Simulation summary

intermetallic Pd5Au (space group Cmmm, orthorhombic)
functional: EAM (force field)
bulk modulus B: 185 GPa

Cd3Zn2SeTe4 (space group Imm2, orthorhombic)
functional: Stillinger-Weber (force field)
bulk modulus B: 49 GPa

intermetallic FePtCu2 (space group P4mm, tetragonal)
functional: PBEsol
bulk modulus B: 193 GPa

Ba2PN3 (space group Cmcm, orthorhombic)
functional: PET-OMat-S (machine-learned potential)
bulk modulus B: 82 GPa

intermetallic Fe3Al2 (space group Fdd2, orthorhombic)
functional: PBEsol
bulk modulus B: 156 GPa

Au3Te6BrCl2 (space group P1, triclinic)
functional: rVV10
bulk modulus B: 35 GPa

intermetallic UNi3Pt2 (space group Imm2, orthorhombic)
functional: r2SCAN
bulk modulus B: 217 GPa

lutetium copper oxide LuCu6O8 (space group Fm-3m, cubic)
functional: PBEsol
bulk modulus B: 146 GPa